Computed values

Calculations on LaMnFeGe<sub>2</sub> in I-4m2 with r2SCAN yield a shear modulus of 59 GPa and a Young's modulus of 144 GPa.